* zinc blende gallium antimonide in F4̄3m, Agᵢ: HSE06 distance from the Ag atom to its nearest neighbour, Ga (charge +1) 2.72 Å